Simulation summary

Formula & Symmetry & Method & Remark & E$_{form}$ [eV per atom] \\
\hline
MgAs$_{2}$O$_{6}$ & P$\bar{3}$1m, No. 162 & vdW-DF-C09 & - & -1.65 \\
Ti$_{4}$Ru$_{3}$Cu & Pmmm, No. 47 & WC & doubtful: it includes the strain energy of another functional's geometry & -0.56 \\
Cu$_{8}$SnSi & P4/m, No. 83 & optPBE-vdW & - & 0.03 \\
Cd3Hg3Se5Te & P3m1 & revTPSS & doubtful: it includes the strain energy of another functional's geometry & -0.32 \\